Computed values

| Compound | System | Functional | Remark | Result |
|---|---|---|---|---|
| Pca2_1 HfO2 (001) slab in vacuum (6 cation layers) | polar axis c, 1×2 cell, with 2 × (OH⁻ added on the positive face and H⁺ added on the negative face), doped with 1 La for Hf and 1 F for O per 52 Å² cell, dopants in the middle layers | one-shot HSE06 on r2SCAN+rVV10 orbitals and geometries | not checked against measurements | solution energy (taking up hexagonal La2O3 and HF and giving off monoclinic HfO2 and H2O) -0.809 eV per La |
| elementary step CH3C(CH2)CH3* + O* → CH3C(CH2)CH2* + OH* on W(110) | - | rev-vdW-DF2 | - | C-H distance in the transition state (breaking bond) 1.52 Å; H-O distance in the transition state (forming bond) 1.17 Å; magnitude of the transition state's imaginary frequency (rigid slab) 1070 cm-1; net Bader charge on the adsorbate in the transition state -1.73 e; zero-point correction to the forward barrier -0.12 eV |
| amorphous HfO2 surface with an OH density of 6.7 nm⁻² | HfI4 adsorbed on a full inhibitor layer of (dimethylamino)trimethylsilane (bound by SiMe3(NMe2) + H* → SiC3H9* + C2H7N; 2.5 per nm²), supercell area 1.19 nm², p_gas = 10 Pa | transition-state theory on r2SCAN+rVV10 | not checked against measurements; one patch of a glass that a learned potential made; with estimated vibrations | log10 of the equilibrium fractional coverage by the intact molecule, ignoring reactions (250 °C) -5.8 |
| gas-phase ion-pair dissociation e⁻ + NiPr2 → (CH3)2CHNC(CH3)2⁺ + H⁻ + e⁻ | parent molecule: diisopropylaminyl radical | ωB97M-V//ωB97X-D3(BJ) | not checked against measurements | thermochemical threshold energy at 0 K 8.54 eV |